Simulation summary

HSE run on C7H9ClN4O (space group P-1) finished: calculated lowest direct bandgap = 4.27 eV, calculated E_gap with SO coupling = 4.20 eV
r²SCAN run on ZrO2 (space group Pnma) finished: m_e* = 1.20 mₑ
r²SCAN run on MgV2O6 (space group C2/m) finished: modulus of elasticity in shear = 24.4 GPa, Young's modulus of elasticity = 60.8 GPa, Poisson's ratio (μ) = 0.25, volumetric mass density = 3.17 g/cm^3, bulk modulus under hydrostatic loading = 27.1 GPa, universal elastic anisotropy (A_U) = 15
r2SCAN+rVV10 run on Ba6Sb2AsTe (space group P21/c) finished: calculated E_gap with SO coupling = 0.00 eV
r2SCAN+rVV10 run on CsAg2SbSe4 (space group I222) finished: effective hole mass parallel to b = 0.37 mₑ, m_h* (∥ a) = 0.56 mₑ, m_h* (∥ c) = 0.62 mₑ
r2SCAN+rVV10 run on C4H10CdN6OS2 (space group P2/c) finished: energy above the ground-state hull = 152 meV atom⁻¹, cohesive energy (E_coh) = 4.13 eV atom⁻¹, volumetric mass density = 2.07 g/cm^3
r2SCAN+rVV10 run on α-HgI2 (space group P42/nmc) finished: m_e* = 0.22 mₑ [observed: HgI2 (phase not stated): electron mass = 0.37 m_e (single crystal, in the basal plane, 1.2 K, cyclotron resonance)]
HSE run on LaMgFe2O6 (space group P1) finished: calculated lowest direct bandgap = 0.72 eV
r²SCAN run on MgScCrS4 (space group Imma) finished: Néel temperature T_N = 43 K, magnetic transition temperature (MFA) = 87 K, Curie-Weiss temperature θ_CW = 47 K, width of the magnon spectrum = 31 meV, maximum spin-wave velocity = 3.4 km/s, minimum spin-wave velocity = 1.5 km/s
r²SCAN run on CoNi3 (space group R-3m) finished: ΔE_f = 0.00 eV atom⁻¹
r²SCAN run on Eu2Cu6P5 (space group I4/mmm) finished: minimum P–P interatomic distance = 2.30 Å, nearest-neighbour bond length d(Cu–P) = 2.38 Å, nearest-neighbour bond length d(Eu–P) = 3.04 Å
r²SCAN run on V5Mo2 (space group C2/m) finished: ε″ (interband, 0.5 eV) = 147, ε″ (interband, 0.75 eV) = 61, ε″ (interband, 1 eV) = 38, ε″ (interband, 1.25 eV) = 30, ε″ (interband, 1.5 eV) = 29, ε″ (interband, 2 eV) = 28
r²SCAN run on RaSrP6 (space group Cm) finished: avg. Bader vol. (Ra) = 29.2 Å3, avg. Bader vol. (Sr) = 20.5 Å3, avg. Bader vol. (P) = 24.3 Å3
r²SCAN run on Am3Si4 (space group Immm) finished: μ_0M_s = 0.60 T, spin polarization at the Fermi level = 41 %
r2SCAN+rVV10 run on Ca2La3Bi3 (space group P63/mcm) finished: number of interstitial electrons per formula unit = 0.26
r²SCAN run on NaCuPuS3 (space group Cmcm) finished: Cu NQCC (absolute value) = 3.27 MHz, frequency of the uppermost Cu NQR line = 1.78 MHz
r2SCAN+rVV10 run on LiPb2US5 (space group Cmc21) finished: conduction-band effective mass along c = 6.0 mₑ, electron mass parallel to the a-axis = 11 mₑ, electron m* (∥ b) = 33 mₑ
HSE run on Mg2Sn3O8 (space group P63mc) finished: calculated energy gap = 3.96 eV
r²SCAN run on Hf3NiPt2Zn3 (space group P-62m) finished: plasma frequency = 3.76 eV, Fermi-surface rms average of v_F = 4.06 ×10⁵ m/s, bulk resistivity × electron mean free path = 15.6 ×10⁻¹⁶ Ω m², ħω_p,min = 2.91 eV, plasma frequency along the direction where it is highest = 5.05 eV, electrical resistivity times electron mean free path (ρ·λ) for transport along the best axis = 9.66 ×10⁻¹⁶ Ω m²
r2SCAN+rVV10 run on MnZr4Te8 (space group C2/m) finished: nearest-neighbour bond length d(Mn–Te) = 2.83 Å, nearest-neighbour bond length d(Zr–Te) = 2.87 Å
HSE run on BaZnCoF6 (space group C2/c) finished: calculated lowest direct bandgap = 5.11 eV
r²SCAN run on Y3Ag2Ga3 (space group Cmcm) finished: plasma frequency = 3.05 eV, Fermi-surface rms average of v_F = 3.94 ×10⁵ m/s, bulk resistivity × electron mean free path = 22.4 ×10⁻¹⁶ Ω m², ħω_p,min = 2.25 eV, plasma frequency along the direction where it is highest = 3.81 eV, electrical resistivity times electron mean free path (ρ·λ) for transport along the best axis = 14.7 ×10⁻¹⁶ Ω m²
r2SCAN+rVV10 run on Sb2Se (space group P1) finished: ΔE_f = -0.06 eV atom⁻¹
r2SCAN+rVV10 run on NiVSe4 (space group Cm) finished: V NQCC (absolute value) = 4.14 MHz, frequency of the uppermost V NQR line = 0.867 MHz
r²SCAN run on Ti5NbC6 (space group C2/m) finished: plasma frequency = 4.62 eV, Fermi-surface rms average of v_F = 6.70 ×10⁵ m/s, bulk resistivity × electron mean free path = 15.6 ×10⁻¹⁶ Ω m², ħω_p,min = 4.54 eV, plasma frequency along the direction where it is highest = 4.69 eV, electrical resistivity times electron mean free path (ρ·λ) for transport along the best axis = 15.1 ×10⁻¹⁶ Ω m²
r²SCAN run on TiRh2Pt5 (space group Pbam) finished: Ti 3d orbital occupancy per atom = 2.7, titanium 3d band centre (filled states only, Fermi level at zero) = -2.85 eV, Rh 4d orbital occupancy per atom = 8.3, rhodium 4d band centre (filled states only, Fermi level at zero) = -2.65 eV, Pt 5d orbital occupancy per atom = 8.9, platinum 5d band centre (filled states only, Fermi level at zero) = -3.73 eV
r2SCAN+U run on Zn3CoO4 (space group Pmn21) finished: density of states effective mass for electrons = 0.25 mₑ, CB effective density of states at 300 K = 3.1e+18 per cm³, energy separation to the next conduction band of the same spin = 2.58 eV, effective mass (holes) = 7.6 mₑ, valence band DOS mass = 7.3 mₑ, N_v at 300 K = 4.9e+20 per cm³
r2SCAN+rVV10 shifted to the HSE06 gap run on C14H14N4O6 (space group P-1) finished: principal refractive index at 589 nm (27° from a) = 1.53, index of refraction at 50° to the b-axis for a wavelength of 589 nm = 1.90, n(589 nm) at 41° from c = 1.96
r²SCAN run on ordered SnAs0.2P0.8 (space group Immm) finished: ε″ (interband, 0.5 eV) = 3.5, ε″ (interband, 0.75 eV) = 1.4, ε″ (interband, 1 eV) = 0.99, ε″ (interband, 1.25 eV) = 1.1, ε″ (interband, 1.5 eV) = 3.6, ε″ (interband, 2 eV) = 43
r²SCAN run on V (space group Fddd) finished: minimum V–V interatomic distance = 2.41 Å
r2SCAN shifted to the HSE06 gap run on Li3Tc2O6 (space group C2/m) finished: refractive index n (λ → ∞) = 3.88, electronic dielectric constant = 15.1, refractive index at 589 nm = 2.99, static electronic birefringence = 2.932, refractive-index anisotropy at 589 nm = 1.635, energy at which direct absorption first reaches 1 per micrometre = 0.65 eV
r2SCAN+rVV10 run on C12H16Br2CuN4O2 (space group P-1) finished: net spin moment = 0.00 μB/atom